Computed values

Within PET-OMAD-S (machine-learned potential), GaAlN2 (space group P3m1) (P3m1 order with 38% unlike pairs) is found to have an E_rel (reference: P3m1 ordering, 25% unlike pairs) of -0.109 meV atom⁻¹.